Simulation summary

| Crystal | Symmetry | System | Functional | Remark | Result |
|---|---|---|---|---|---|
| Hf5Se9Te | P3m1 | Sb_{Se} defect (site 1 of 9), 1 in 27 | HSE06+D3(BJ) | - | density of states within about 0.4 eV of the Fermi level 0.129 states/eV per atom |
| W2TaN3 | P3m1 | neutral V_{N} defect (site 4 of 6), 48-atom cell | PBEsol | - | density of states within about 0.4 eV of the Fermi level 0.551 states/eV per atom |
| AgPt6W | P4/mmm | neutral V_{W} defect, 32-atom cell | WC | - | density of states within about 0.4 eV of the Fermi level 0.828 states/eV per atom |
| Ti2CuH2 | I4/mmm | - | PBEsol | - | density of states within about 0.4 eV of the Fermi level 0.708 states/eV per atom |
| Cd5Mg3Si4 | P-43m | - | MS-PBEl | - | density of states within about 0.4 eV of the Fermi level 0.141 states/eV per atom; energy of mixing from Mg2Si and Cd2Si in the Fm-3m structure -16.96 meV/atom |
| RhRuSrP2 | I-4m2 | - | LDA | - | density of states within about 0.4 eV of the Fermi level 0.360 states/eV per atom |
| AuIr2La2 | P2/m | - | r2SCAN | - | density of states within about 0.4 eV of the Fermi level 0.580 states/eV per atom; shear modulus (Hill average) 20.43 GPa; Young's modulus (Hill average) 57.24 GPa; Poisson's ratio (Hill average) 0.401; longitudinal speed of sound in a polycrystal 3.199 km/s; transverse speed of sound in a polycrystal 1.299 km/s |
| LuCoH3 | Cmcm | - | r2SCAN | - | density of states within about 0.4 eV of the Fermi level 0.211 states/eV per atom |
| Cd2Ba | Imma | - | r²SCAN+SOC | - | density of states within about 0.4 eV of the Fermi level 0.746 states/eV per atom |
| TaNb2TiC4 | P4/mmm | - | HSE06 | - | density of states within about 0.4 eV of the Fermi level 0.262 states/eV per atom |
| Ti3Ru2Fe | P4/mmm | - | PBEsol | doubtful: the average over energy may be far from the value at the Fermi level itself, and can even change the other way | density of states within about 0.4 eV of the Fermi level 0.412 states/eV per atom |
| Sc2LaO4 | Fd-3m | - | OFR2 | - | density of states within about 0.4 eV of the Fermi level 0.394 states/eV per atom |
| W5Ti3 | C2/m | neutral C_{i} defect, 24-atom cell | r2SCAN | - | density of states within about 0.4 eV of the Fermi level 0.790 states/eV per atom |
| WFr2F6 | Fm-3m | neutral Fr_{i} defect, 36-atom cell | TM | doubtful: the average over energy may be far from the value at the Fermi level itself, and can even change the other way | density of states within about 0.4 eV of the Fermi level 0.906 states/eV per atom |
| Al2Pt3Ni3 | Fmmm | - | WC | - | density of states within about 0.4 eV of the Fermi level 0.814 states/eV per atom; spin polarisation near the Fermi level -20.11 %; largest spin moment on one atom 0.391 μB |
| In2CaBa2Sb4 | C2/m | neutral V_{Sb} defect (7-fold site), 36-atom cell | PBEsol | - | density of states within about 0.4 eV of the Fermi level 0.262 states/eV per atom |
| MoNb4HfN6 | R3 | P_{N} defect (site 1 of 2), 1 in 24 | HSE06 | - | density of states within about 0.4 eV of the Fermi level 0.139 states/eV per atom |
| Ga5CoIr6 | Immm | neutral V_{Ir} defect (8-fold site), 24-atom cell | OFR2 | - | density of states within about 0.4 eV of the Fermi level 0.387 states/eV per atom; spin polarisation near the Fermi level -12.26 %; net spin moment of the cell 4.405 μB; largest spin moment on one atom 1.821 μB |
| InZr4MgC2 | P-6m2 | - | r2SCAN | - | density of states within about 0.4 eV of the Fermi level 0.511 states/eV per atom |
| GaZn2Ir4Mg | P4/mmm | Si_{Ga} defect, 1 in 4 | r2SCAN | - | density of states within about 0.4 eV of the Fermi level 0.441 states/eV per atom |
| cubic FeBaO3 | Pm-3m | Cs_{Ba} defect, 1 in 8 | optB88-vdW | doubtful | density of states within about 0.4 eV of the Fermi level 0.323 states/eV per atom; spin polarisation near the Fermi level -20.48 % |
| WRb2ClBr5 | I4mm | Se_{Br} defect (site 1 of 2), 1 in 20 | PBEsol | - | density of states within about 0.4 eV of the Fermi level 0.696 states/eV per atom |
| InIr2Mg | Fm-3m | Ca_{Mg} defect, 1 in 8 | HSE06 | - | density of states within about 0.4 eV of the Fermi level 0.249 states/eV per atom |
| GaCr2Ti2S8 | Imm2 | P_{S} defect (next to 2 Cr, 1 Ga and 1 Ti), 1 in 16 | r2SCAN | - | density of states within about 0.4 eV of the Fermi level 0.173 states/eV per atom; spin polarisation near the Fermi level 28.90 %; net spin moment of the cell 12.74 μB; largest spin moment on one atom 2.798 μB |
| MoAs2 | C2/m | - | HSE06 | - | density of states within about 0.4 eV of the Fermi level 0.214 states/eV per atom |
| CrNbN | P4/nmm | neutral B_{i} defect, 24-atom cell | PBEsol | - | density of states within about 0.4 eV of the Fermi level 0.406 states/eV per atom |
| Ca2BiS | R-3m | P substituting for S, 1 in 7 | LDA | - | density of states within about 0.4 eV of the Fermi level 0.161 states/eV per atom |
| Pd6YCa | P-6m2 | - | SOGGA | - | density of states within about 0.4 eV of the Fermi level 0.811 states/eV per atom |
| Nb2Si3C5 | P3m1 | N substituting for C (site 3 of 5), 1 in 20 | HSE06 | - | density of states within about 0.4 eV of the Fermi level 0.227 states/eV per atom |
| AlNb2Sb3 | P-4m2 | neutral He_{i} defect, 24-atom cell | PBEsol | - | density of states within about 0.4 eV of the Fermi level 0.277 states/eV per atom |
| Ca3PdGa3Sn2 | P-62m | - | LDA | - | density of states within about 0.4 eV of the Fermi level 0.407 states/eV per atom |
| La2PdAs2 | P63/mmc | Pt substituting for Pd, 1 in 6 | OFR2 | - | density of states within about 0.4 eV of the Fermi level 0.236 states/eV per atom |